First-principles data

We ran r2SCAN+rVV10 on MgSc6S8 (Fm-3m) and found that its volume is 18.5 Å³ per atom.